Formula	Symmetry	System	Functional	Result
Li₃PtOHS₂	Immm, #71	-	a learned potential, on slabs that it relaxed and DFT didn't	mean surface energy of the equilibrium shape, from slabs that a learned potential relaxed and DFT didn't 0.37 J/m²; share of the equilibrium shape on its main form of face, from slabs that a learned potential relaxed and DFT didn't 53 %; flatness of the equilibrium shape, from slabs that a learned potential relaxed and DFT didn't 1.15; elongation of the equilibrium shape, from slabs that a learned potential relaxed and DFT didn't 1.49; sphericity of the equilibrium shape, from slabs that a learned potential relaxed and DFT didn't 0.84
RbInAsTe	Cmcm	-	a learned potential, on slabs that it relaxed and DFT didn't	mean surface energy of the equilibrium shape, from slabs that a learned potential relaxed and DFT didn't 0.34 J/m²; share of the equilibrium shape on its main form of face, from slabs that a learned potential relaxed and DFT didn't 28 %; flatness of the equilibrium shape, from slabs that a learned potential relaxed and DFT didn't 1.14; elongation of the equilibrium shape, from slabs that a learned potential relaxed and DFT didn't 1.17; sphericity of the equilibrium shape, from slabs that a learned potential relaxed and DFT didn't 0.95
Ru₃Ta	Pm3̄m, #221	-	a learned potential, on slabs that it relaxed and DFT didn't	mean surface energy of the equilibrium shape, from slabs that a learned potential relaxed and DFT didn't 3.20 J/m²; share of the equilibrium shape on its main form of face, from slabs that a learned potential relaxed and DFT didn't 50 %; flatness of the equilibrium shape, from slabs that a learned potential relaxed and DFT didn't 1; elongation of the equilibrium shape, from slabs that a learned potential relaxed and DFT didn't 1; sphericity of the equilibrium shape, from slabs that a learned potential relaxed and DFT didn't 0.96
BiHf₆Te	P4/mmm, #123	face: (0 0 1)	a learned potential, on slabs that it relaxed and DFT didn't	mean surface energy of the equilibrium shape, from slabs that a learned potential relaxed and DFT didn't 1.46 J/m²; share of the equilibrium shape on its main form of face, from slabs that a learned potential relaxed and DFT didn't 28 %; flatness of the equilibrium shape, from slabs that a learned potential relaxed and DFT didn't 1.47; elongation of the equilibrium shape, from slabs that a learned potential relaxed and DFT didn't 1; sphericity of the equilibrium shape, from slabs that a learned potential relaxed and DFT didn't 0.92; share of the equilibrium shape on {001}, from slabs that a learned potential relaxed and DFT didn't 28 %
NiAgO₂	Cm, #8	-	a learned potential, on slabs that it relaxed and DFT didn't	mean surface energy of the equilibrium shape, from slabs that a learned potential relaxed and DFT didn't 0.86 J/m²; share of the equilibrium shape on its main form of face, from slabs that a learned potential relaxed and DFT didn't 32 %; flatness of the equilibrium shape, from slabs that a learned potential relaxed and DFT didn't 1.43; elongation of the equilibrium shape, from slabs that a learned potential relaxed and DFT didn't 1; sphericity of the equilibrium shape, from slabs that a learned potential relaxed and DFT didn't 0.86
GaZn₃NaSe₅	P2₁3, #198	-	a learned potential, on slabs that it relaxed and DFT didn't	mean surface energy of the equilibrium shape, from slabs that a learned potential relaxed and DFT didn't 0.41 J/m²; share of the equilibrium shape on its main form of face, from slabs that a learned potential relaxed and DFT didn't 100 %; flatness of the equilibrium shape, from slabs that a learned potential relaxed and DFT didn't 1; elongation of the equilibrium shape, from slabs that a learned potential relaxed and DFT didn't 1; sphericity of the equilibrium shape, from slabs that a learned potential relaxed and DFT didn't 0.90
Ru₈V₄Mg₃Ge	Pm3̄m, #221	-	a learned potential, on slabs that it relaxed and DFT didn't	mean surface energy of the equilibrium shape, from slabs that a learned potential relaxed and DFT didn't 2.78 J/m²; share of the equilibrium shape on its main form of face, from slabs that a learned potential relaxed and DFT didn't 62 %; flatness of the equilibrium shape, from slabs that a learned potential relaxed and DFT didn't 1; elongation of the equilibrium shape, from slabs that a learned potential relaxed and DFT didn't 1; sphericity of the equilibrium shape, from slabs that a learned potential relaxed and DFT didn't 0.96
bixbyite Al₂O₃	Ia3̄, #206	face: (1 1 0)	a learned potential, on slabs that it relaxed and DFT didn't	mean surface energy of the equilibrium shape, from slabs that a learned potential relaxed and DFT didn't 1.36 J/m²; share of the equilibrium shape on its main form of face, from slabs that a learned potential relaxed and DFT didn't 100 %; flatness of the equilibrium shape, from slabs that a learned potential relaxed and DFT didn't 1; elongation of the equilibrium shape, from slabs that a learned potential relaxed and DFT didn't 1; sphericity of the equilibrium shape, from slabs that a learned potential relaxed and DFT didn't 0.85; share of the equilibrium shape on {110}, from slabs that a learned potential relaxed and DFT didn't 0.00 %